{"compound": "bare RuAl (110) substrate", "system": "N atom (bonded to 2 Ru and Al of the surface) of reacted NF3 (split into N (on Al and Ru) and 3 × F (on Al and Ru)), adsorbed at an areal density of 1.00/nm²", "method": "r2SCAN+rVV10", "remark": "other products may be lower", "shortest bond length N-Ru (to the surface) [Å]": 1.84, "longest bond length N-Ru (to the surface) [Å]": 1.85, "bond length N-Al (to the surface) [Å]": 2.04, "height above the adsorbate-free surface's top heavy atom [Å]": 1.1}